{"compound": "Sr₂Au", "space_group": "Pnnm", "method": "r²SCAN+SOC", "formation enthalpy [eV/atom]": -0.59}